We ran r2SCAN on r2SCAN+rVV10 geometries on a surface Hf atom (bonded to H and 6 O; 1.3 Å below the adsorbate-free surface's top heavy atom) beside reacted SiH3(NiPr2) (split into C6H16NSi (on O) and H (on Hf)) on bare (-111) surface of monoclinic HfO2 (coverage 0.76 per nm²) (remark: other products may be lower) and found that its ground-state Bader charge of Hf is 2.56 e and its final-state Bader charge of Hf, including the core-hole charge is 2.64 e.